BaInAu₂Zn [I4̄m2, tetragonal] by WC -> computed band gap 0.0 eV
Mg₂Pd₃Si [R3̄m, rhombohedral] by BEEF-vdW -> computed band gap 0.0 eV